Simulation summary

## Zr₇Pt₃ in #186
r2SCAN meta-GGA results
D(EF) with spin-orbit interaction: 0.98 per eV per atom
cohesive energy including spin-orbit coupling: 6.20 eV per atom